DFT results

| formula | space group | system | functional | remark | result |
|---|---|---|---|---|---|
| Na2CdVF7 | Imma, no. 74 | - | PBE+U | - | enthalpy of formation -2.94 eV per atom |
| Mg3AsBi | Cmme, no. 67 | - | PBE | - | ρ_calc 4.338 g/cm^3; ⟨d_NN⟩ 2.734 Å; cell parameter a 8.422 Å; lattice parameter b 9.896 Å; c-axis lattice parameter 6.555 Å; average distance from the Mg site to its 2 nearest neighbors 2.677 Å |
| HfMn4Al8 | I4/mmm, no. 139 | - | MACE-MPA-0 (machine-learned potential) | without LO-TO splitting | highest-frequency Γ mode without LO–TO splitting 366 cm⁻¹ |
| brookite TiO2 | Pbca, no. 61 | -1.5% uniaxial strain along [010] | PBE | - | longest Ti bond length in the first coordination shell 2.088 Å; avg. transverse strain ε_T 0.531 % |
| ReW2O9 | P-3m1, no. 164 | -1% uniaxial strain along [11-20] | LDA | - | density of electronic states g(E) within roughly 0.4 eV on either side of the Fermi level 0.137 states/eV per atom; E(ε) − E(0) 1.003 meV/atom; uniaxial normal stress (compression negative) -2.240 GPa |
| Sn3Ge2C9 | R3m, no. 160 | at 0.5 GPa | vdW-DF2 | - | atomic volume 13.6 Å3/atom |
| open-framework Si (Si24) | Cmcm | +1.5% biaxial strain in the (100) plane | spline MEAM (force field) | - | E(ε) − E(0) 6.556 meV/atom; average in-plane normal stress (+ tensile, − compressive) 3.119 GPa |
| CdI2-type PtSe2 | - | -2.4% uniaxial strain along [1-100] | r2SCAN+D3(BJ)-ATM | doubtful: it relaxed to a cell whose proportions differ from the given one's by over 8% | calculated smallest direct gap 0.578 eV |